Simulation summary

- bare Ru(0001), band of the Ru-O stretch of O bonded to Ru (one mode per cell) at the reacting site after the step RuO4 → RuO3* + O*, 1.0 nm² cell: r2SCAN+rVV10 (remark: the product may have lower forms) bond length averaged over the stretching bonds 1.669 Å, longitudinal Cartesian force constant between the bonded atoms 43.1 eV/Å²
- adsorbate-free Cu (100) facet, O atom (bonded to C, and to Cu of the surface) of intact adsorbed HCOOH, coverage 0.99 × 10¹⁴ cm⁻²: r2SCAN ΔSCF on r2SCAN+rVV10 geometries EB(O 1s) (EF = 0, calibrated to one experimental line) 532.41 eV
- amorphous In-Ga-Zn oxide (In:Ga:Zn = 2:1:3), Ga atom (bonded to 4 O at 1.82 to 1.88 Å), defect-free, quenched sample 7: LAK on r2SCAN geometries (remark: such values missed their lab check; a learned potential made the glass) C_Q(⁷¹Ga) -6.4 MHz
- bare Ge(100), with buckled dimers (p(2×2)), C atom (in C2H5; bonded to 3 H and C; one of 2 alike) of the adsorbed product of the step ZnEt* → Zn* + Et* (earlier: ZnEt2 dissociates at its bond to Et), coverage 0.78 per nm²: HSE06 ΔSCF on r2SCAN+rVV10 geometries (remark: its lab check passed, but had no case like this; the product may have lower forms) C 1s binding energy (referenced to the vacuum level of the adsorbate-free surface, calibrated to one measured line) 289.51 eV
- Si-O bond breaking by HF(aq) in SiO₂ modeled as a Si(OH)₂F-OSiH₃ cluster, plus 4 explicit H2O, etchant conc. 1 M, proceeding associatively: LC-ωPBE-D3(BJ)/SMD//B3LYP-D4 (remark: this method missed its lab check) effective activation Gibbs energy at 25 °C (maximum rise above the lowest preceding minimum, reactants included) 42.6 kJ mol⁻¹, log10 k (Eyring, per bond, k in s⁻¹, 25 °C, 1 M etchant) 5.3
- Mg adatom on a free-standing GaSe monolayer containing a single top-layer Se vacancy: rev-vdW-DF2 on r2SCAN+rVV10 geometries (remark: the same calculation in r2SCAN+rVV10 missed its lab check; may not be converged; a lower state that displaces an atom of the sheet isn't counted) binding energy at the most stable site, relative to the free atom (positive = bound) 0.56 eV, most favorable site energy, adatom on the perfect sheet as reference -0.36 eV
- bare CoSi₂(111) slab whose topmost trilayer is Si–Co–Si, surface Si atom (bonded to 3 Co and 3 Si, and to F of the adsorbate; 0.1 Å below the adsorbate-free surface's top heavy atom) beside intact adsorbed MoF6, coverage 0.91 × 10¹⁴ cm⁻²: PBEsol ΔSCF on r2SCAN+rVV10 geometries (remark: its lab check passed, but had no case like this; partly dissociated, with a bond stretched by over 18%; at best metastable, as a reacted form is lower) EB(Si 2p3/2) (EF = 0, calibrated to one experimental line) 100.13 eV, Si 2p3/2 binding energy shift relative to the substrate peak 0.56 eV
- AlH₂(CH₃)* dissociation to AlH₂* + CH₃* on Ni₂Al₃(101̄1)-Al: rev-vdW-DF2 (remark: this method puts whole depositions too far uphill) ΔE_rxn (species adsorbed separately) -0.01 eV
- Mo substituting for Al at the Σ3 (112)[1-10] symmetric tilt grain boundary in L12 Al3Sc, one solute atom per 1.64 nm²: PBEsol (remark: not checked against measurements; the cut leaves faces that lie above the crystal's plain ones) Rice-Wang embrittlement energy per solute atom, signed negative for embrittlers and positive for cohesion enhancers, solute at its lowest-energy site on either fracture surface 0.46 eV
- TiN(111)-Ti termination, bare, etch step ClF3(g) → Cl (on 3 Ti) + 3 F (each on 3 Ti) (ClF3 breaking its Cl-F bond), surface area of 0.93 nm² per cell: RPBE//r2SCAN+rVV10 (remark: not checked against measurements; its electronic state is in doubt; r2SCAN+rVV10's magnetism here may be an artefact) reaction energy ΔEr from the isolated reactants to the product -15.87 eV
- nickel disilicide in #225, iridium interstitial (Irᵢ): PBEsol on r2SCAN geometries (remark: not checked against measurements; it pushes an atom of Ni off its site) solution energy of Ir relative to bulk Ir 0.11 eV
- a-InGaZnO (In:Ga:Zn = 5:1:6), In atom (bonded to 5 O; 3.48 Å from the defect) at interstitial H (charge -1; as a hydroxyl; nearest metals Zn at 2.3 Å, Zn at 2.6 Å, In at 2.7 Å, In at 2.9 Å and In at 2.9 Å): r²SCAN (remark: such values missed their lab check, which had only other elements; a learned potential made the glass; it may ionize in a larger cell; metals trap two of the electrons, and in HSE06 such forms are almost never as stable as charge +1; includes a lasting rearrangement of the glass) ¹¹⁵In C_Q 194 MHz, electric field gradient asymmetry parameter 0.35
- bare GaN (101̄0) substrate, N atom (in C4H13N2Si; bonded to 2 C and Si, and to Ga of the surface) of reacted SiH(NMe2)3 (split into C4H13N2Si (on Ga and N) and C2H6N (on Ga)), coverage 1.01 × 10¹⁴ cm⁻²: r2SCAN ΔSCF on r2SCAN+rVV10 geometries (remark: not checked against measurements; other products may be lower) ΔBE(N 1s) vs. N bonded to 2 C and Si in SiH(NMe2)3(g) 0.84 eV, initial-state contribution to the N 1s core-level shift relative to N bonded to 2 C and Si in gas-phase SiH(NMe2)3 2.54 eV, final-state (screening) part of the N 1s shift relative to N bonded to 2 C and Si in gaseous SiH(NMe2)3 -1.70 eV
- formation of [Hf(H₃SiO₄)(OH)₂(H₂O)₃]⁺(aq) from [Hf(H₃SiO₄)(OH)(H₂O)₅]²⁺(aq) with release of H⁺ and H₂O into solution, ligand, in any protonation state: silicate: PBE0-D3(BJ)/SMD//B3LYP-D4 with 12 explicit outer waters (remark: the same calculation in ωB97M-V/SMD missed its lab check; the method's mean absolute error on like measurements is 2.2 log units) ionisation constant pKa at 25 °C -2.7
- decomposition of chemisorbed or physisorbed SiI₃ to surface-bound SiI₂ and I on Si/Ti-terminated Ti₅Si₃(0001): harmonic transition-state theory on RPBE//rev-vdW-DF2 (remark: the program warned about an electronic state; the barrier may be far too high, as the path may not begin at the reactant's lowest pose; no saddle, as the path falls straight to the products; further bonds break past the saddle) log10 of the rate constant of the forward reaction in s⁻¹ at 200 °C 9.4, log10 of the rate constant of the forward reaction in s⁻¹ at 300 °C 10.1, log10 of the rate constant of the forward reaction in s⁻¹ at 400 °C 10.5, lg(k_rev/s⁻¹) at 300 °C, site-normalised, unit coverages -1.9
- surface reaction Al(CH₃)₂Cl* → Al(CH₃)₂* + Cl* over NiAl(110) (Al/Ni termination) at an iPr-dad coverage of 1.2 per nm², 1.64 nm² cell, iPr-dad: 1,4-diisopropyl-1,4-diazabutadiene: optB88-vdW//rev-vdW-DF2 (remark: the same calculation in rev-vdW-DF2 missed its lab check on clean surfaces' barriers; the saddle has no imaginary mode on a rigid slab; the clean surface's cell may differ in width) ΔΔE_TS (covered − clean, each vs. gas phase) -0.37 eV